Simulation summary

DFT-PBEsol run on ruthenium aluminide (Pm3̄m, #221), step edge parallel to [11̄0] between (110) terraces, stepped (4 4 1̄) surface, 11.9 Å terraces separated by unreconstructed monolayer-high steps, edge termination favored by PBEsol at the middle of the chemical potential range, least coordinated site Al with 7 neighbors, 0.5 Al atoms per period above the bulk-plus-terrace count finished: E_step(unrelaxed) − E_step(relaxed) per step period = 91 meV, number of missing neighbors within 3.09 Å per step period, in excess of those of the terraces = 4, step-edge repeat length = 4.21 Å, ledge height = 2.11 Å